formula, space group, case, method, shortest C-Ir distance [Å]
Ir, Fm-3m, "substitutional-interstitial Ti-C pair (Ti on the Ir site), 108-site cell, d_pair = 4.31 Å, 1 host neighbor in common, CN(C–Ir) = 6", r2SCAN, 2.03